First-principles data

crystal  symmetry  system  functional  remark  result
Co₂Si (dicobalt silicide)  Fm-3m  -  RPBE  -  magnetization M 0.28 Bohr magnetons per atom
Sn2BiNbO6  P4/mmm  -  r2SCAN  doubtful: it includes the strain energy of another functional's geometry  ΔE_f -1.42 eV per atom
Y2Sc2InN5  I4/mmm  +1% biaxial strain in the (001) plane, other dimensions held  rev-vdW-DF2  -  theoretical minimum direct band gap 0.341 eV
RuNiGe₂  P2₁  +3% equibiaxial strain in (010), other strain components zero  PBE  -  ⟨d_NN⟩ 2.456 Å; shortest Ru–X distance (X in the first shell) 2.485 Å; maximum distance from Ru to its first-shell neighbors 3.083 Å
BaCaFe₂O₆  P4/mmm  FM ordering  SCAN  doubtful  DOS near E_F (about ±0.2 eV) 0.172 states/eV per atom; degree of spin polarisation around E_F 5.15 %
Sr₅Ge₃H  I4/mcm  -  PET-OMAD-S (machine-learned potential)  -  elastic constant C44 24.56 GPa; polycrystalline Poisson's ratio ν (Hill average) 0.237; isotropic aggregate V_P 3.715 km/s; S-wave velocity of the polycrystalline material 2.182 km/s; Debye temperature from elastic constants 237.6 K
MgZrTa₂O₈  P2  -  PBEsol  -  minimum optical phonon frequency ω_min at the Γ point (imaginary modes negative) 101.1 cm^-1
Al₃AsSb₂  Imm2  -3% equibiaxial strain in (001), other strain components zero  MS2  -  theoretical E_g 1.26 eV